Computed values

We ran EAM (force field) on CoCu2Al2 (space group I4/mmm, #139) and found that its elastic stiffness coefficient c44 is 55.97 GPa, its Hill-averaged Poisson ratio is 0.342, its polycrystalline longitudinal elastic wave velocity v_l is 4.882 km/s, its transverse elastic wave velocity in the polycrystal is 2.390 km/s and its θ_D from elastic constants is 333.8 K.
We ran SevenNet-l3i5 (machine-learned potential) on ordered Hg0.4Zn0.6Se0.4S0.2Te0.4 (space group P1, #1) (P1 ordering, 59% unlike pairs) and found that its average volume per atom is 27.8 A^3/atom.
When L12 VRh3 (+1.6% isotropic strain within the (111) plane) is calculated with M06-SX, the DOS near E_F (about ±0.2 eV) is 0.313 states/eV per atom and the mean Fermi speed is 8.834 10⁵ m/s.
When Ta6VCrMn8 (space group I4/mmm, #139) is calculated with DFT (PBEsol), the bulk modulus B_0 is 260 GPa.
We ran hybrid DFT (HSE06) on ScAl6BAs8 (space group P3m1, #156) and found that its calculated bandgap is 0.81 eV.
When GaAl4N2As3 (space group I-4m2, #119) is calculated with r2SCAN+D3(BJ), the calculated bandgap is 1.43 eV.
We ran hybrid DFT (HSE06) on DyCoGa5 (space group P4/mmm) and found that its calculated bandgap is 0.00 eV.
When Hf4CrN5 (space group R-3m, #166) is calculated with DFT (r2SCAN), the DOS near E_F (about ±0.2 eV) is 0.276 states/eV per atom, the spin polarisation in the vicinity of the Fermi level is -20.07 % and the max. atomic spin moment m_s is 2.421 μ_B.
We ran hybrid DFT (HSE06) on AgSn2InTe4 (space group P2/m, #10) (+1.5% isotropic strain within the (100) plane) and found that its calculated bandgap is 0.00 eV.
When ReO3-type WO3 is calculated with GLLB-SC (remark: doubtful), the effective mass of electrons is 0.35 m_0. Experimentally, WO3 (P21/c) has an electron mass of 0.9 m_e (298 K, approximate value).
We ran rev-vdW-DF2 on LuInCl6 (space group C2/m, #12) and found that its average volume per atom is 27.5 A^3/atom.
When ordered In0.375Al0.625As0.375Sb0.625 (space group R3m, #160) is calculated with PET-OMat-S (machine-learned potential), the lowest optical phonon frequency at Γ (imaginary shown as negative) is 21.63 cm⁻¹.
We ran DFT (PBEsol) on Ba2Au3Pb4As (space group P-4m2, #115) (lattice fixed to that of Ba2Au3Sn4As) and found that its DOS near E_F (about ±0.2 eV) is 0.396 states/eV per atom.
When FeCoPt2 (space group P4/mmm) is calculated with DFT (PBEsol), the orbital moment of the most magnetic element is 0.065 μ_B.
When C6H10Se6 (space group C2) (at 6 GPa) is calculated with rVV10, the calculated smallest valence-to-conduction band gap at the same k-point is 0.813 eV.
We ran MS0 on Re3MoS4Te4 (space group R3m, #160) (remark: doubtful: it includes the strain energy of another functional's geometry) and found that its E_form is -0.38 eV/atom.
We ran DFT (r2SCAN) on KCr2F7 (space group Cmmm, #65) (remark: not the ground state) and found that its total magnetic moment per atom is 0.60 μ_B/atom.
We ran DFT (PBEsol) on YAuSi (space group P6_3/mmc, #194) (lattice fixed to that of YCuSi) and found that its elastic stiffness coefficient c33 is 157.6 GPa, its elastic stiffness coefficient c44 is 80.61 GPa, its Hill-averaged Poisson ratio is 0.309, its polycrystalline longitudinal elastic wave velocity v_l is 5.260 km/s, its transverse elastic wave velocity in the polycrystal is 2.763 km/s and its θ_D from elastic constants is 350.9 K.
We ran DFT (r2SCAN) on NbWCu2Al4 (space group C2, #5) and found that its average volume per atom is 14.6 A^3/atom.
When In4AlN4Sb (space group R3m, #160) (-1% isotropic strain within the (0001) plane) is calculated with DFT (PBEsol), the DOS near E_F (about ±0.2 eV) is 0.144 states/eV per atom, the total energy per atom referenced to zero strain is 2.601 meV/atom and the avg. in-plane stress (+ = tension) is -2.178 GPa.
When AuCu2In2 (space group I4mm, #107) is calculated with PET-OMat-S (machine-learned potential), the E_form is 0.01 eV/atom.
When ZnInGaSe3Te (space group P1, #1) is calculated with DFT (r2SCAN), the effective mass of electrons is 0.16 m_0.
We ran PBEsol+D3(BJ) on ordered GaSe0.5S0.5 (space group P2_1/m, #11) (remark: doubtful: it includes the strain energy of another functional's geometry) and found that its relative energy vs. P2/m ordering is 3.503 meV/atom.
When ZrMn6GaSn5 (space group P-6m2, #187) is calculated with DFT (r2SCAN), the calculated bandgap is 0.00 eV.